Task: estimate the DFT-PBEsol result for SrAl2TiO6 (P4/mmm).
Answer: hole mass (harmonic mean over directions) 0.620 m_e

Q: What does DFT-r2SCAN give for Zn₂HgCdS₄ (Cm, #8) (-3.6% biaxial strain in the (010) plane)?
A: The hole mass (harmonic mean over directions) is 0.422 m_e, the energy relative to the unstrained cell is 18.60 meV/atom and the mean in-plane stress, positive in tension is -3.391 GPa.

Task: estimate the DFT (LDA) result for InSc₄N₅ (R3̄m, #166) (+1% uniaxial strain along [11-20], other dimensions held).
Answer: hole mass (harmonic mean over directions) 0.378 m_e, energy relative to the unstrained cell 1.382 meV/atom and uniaxial stress, positive in tension 4.268 GPa

Task: estimate the GLLB-SC result for Al₇GaN₈ (P3m1, #156) (at 3 GPa).
Answer: hole mass (harmonic mean over directions) 0.908 m_e

Q: What does RPBE give for lanthanum niobate (Cmmm, #65)?
A: The hole mass (harmonic mean over directions) is 1.354 m_e.

Task: estimate the PBE+D3(BJ) result for WMoS2Se2 (Pm).
Answer: hole mass (harmonic mean over directions) 0.761 m_e, shear modulus (Hill average) 43.90 GPa, Young's modulus (Hill average) 106.1 GPa and Poisson's ratio (Hill average) 0.209

Task: estimate the DFT-PBE result for ZrTiO4 (I41/amd).
Answer: hole mass (harmonic mean over directions) 3.211 m_e

Task: estimate the DFT-PBE result for hexagonal perovskite rubidium nickel chloride (remark: doubtful).
Answer: hole mass (harmonic mean over directions) 1.727 m_e

Q: What does DFT-PBE give for Sn₃HfO₈ (P2/m, #10) (on the lattice of HfTi3O8)?
A: The hole mass (harmonic mean over directions) is 2.237 m_e.

Q: What does vdW-DF-cx give for Y2GeSiO7 (Cm) (+1.5% uniaxial strain along [001]) (remark: doubtful)?
A: The hole mass (harmonic mean over directions) is 3.572 m_e.

Task: estimate the PBEsol+D3 result for HgClI (P4̄m2, #115) (+3% shear strain between [100] and [001]) (remark: doubtful).
Answer: hole mass (harmonic mean over directions) 0.562 m_e

Task: estimate the DFT (LDA) result for Na₅Cl₄Br (R3̄m, #166) (+1.2% biaxial strain in the (0001) plane).
Answer: hole mass (harmonic mean over directions) 1.154 m_e, energy relative to the unstrained cell 0.934 meV/atom and mean in-plane stress, positive in tension 0.570 GPa

Q: What does optB88-vdW give for AlB₃N₄ (Pmm2, #25)?
A: The hole mass (harmonic mean over directions) is 1.177 m_e.

Task: estimate the PBE+D3 result for CdMg₂Ba₃B₃O₉F₃ (R3, #146).
Answer: hole mass (harmonic mean over directions) 2.795 m_e

Task: estimate the TPSS result for Al5P3As2 (R3m).
Answer: hole mass (harmonic mean over directions) 0.366 m_e

Q: What does DFT-PBEsol give for kyanite (Al₂SiO₅) (P1̄, #2) (at 3 GPa)?
A: The hole mass (harmonic mean over directions) is 2.312 m_e.

Task: estimate the DFT-PBEsol result for alpha-lead fluoride (Pnma, #62) (-1% biaxial strain in the (010) plane).
Answer: hole mass (harmonic mean over directions) 1.656 m_e, energy relative to the unstrained cell 0.789 meV/atom and mean in-plane stress, positive in tension -0.816 GPa

Task: estimate the DFT-PBE result for NbTaAg₂O₆ (R3, #146).
Answer: hole mass (harmonic mean over directions) 1.846 m_e, shear modulus (Hill average) 35.55 GPa, Young's modulus (Hill average) 98.20 GPa, elastic constant C11 201.2 GPa and elastic constant C12 112.6 GPa

Q: What does DFT-r2SCAN give for Pb₂LiO₆I (Fm3̄m, #225) (remark: doubtful)?
A: The hole mass (harmonic mean over directions) is 1.732 m_e.

Task: estimate the DFT-PBEsol result for Ge₃SiO₈ (R3̄, #148) (+2.4% biaxial strain in the (0001) plane, other dimensions held).
Answer: hole mass (harmonic mean over directions) 0.532 m_e, energy relative to the unstrained cell 19.11 meV/atom and mean in-plane stress, positive in tension 14.62 GPa

Q: What does DFT (LDA) give for CuAlSe2 (R-3m) (remark: doubtful)?
A: The hole mass (harmonic mean over directions) is 0.554 m_e.

Q: What does DFT-PBE give for Zn₂Hg₂MgS₅ (Imm2, #44)?
A: The hole mass (harmonic mean over directions) is 0.308 m_e.

Q: What does DFT-PBEsol give for AlGa₅As₆ (R3, #146)?
A: The hole mass (harmonic mean over directions) is 0.111 m_e.

Q: What does DFT-PBE give for Ga3AlO6 (Cm) (-1.6% uniaxial strain along [010])?
A: The hole mass (harmonic mean over directions) is 3.382 m_e, the energy relative to the unstrained cell is 2.463 meV/atom and the uniaxial stress, positive in tension is -4.487 GPa.